Simulation summary

| compound | space group | functional | average volume per atom [Å^3/atom] |
|---|---|---|---|
| Al4La | I4/mmm | MS1 | 21.1 |
| Sr2LaNbO6 | C2/m | r²SCAN | 15.2 |